With PBE, we obtain for Al4P3As [I212121] a crystal density of 2.663 g/cm^3, a mean nearest-neighbour distance of 2.398 Å, a cell parameter a of 5.562 Å, a b of 5.562 Å, a lattice parameter c of 22.23 Å and an average bond length from Al to its 4 closest atoms of 2.408 Å.

As measured, Zr3N4 (cubic (c-Zr3N4), I-43d) has a density of 7.15 g/cm³. With PBEsol, we obtain for Zr3N4 [I-43d, #220] a crystal density of 5.022 g/cm^3, a mean nearest-neighbour distance of 2.063 Å, a cell parameter a of 7.583 Å and an average bond length from Zr to its 4 closest atoms of 2.063 Å.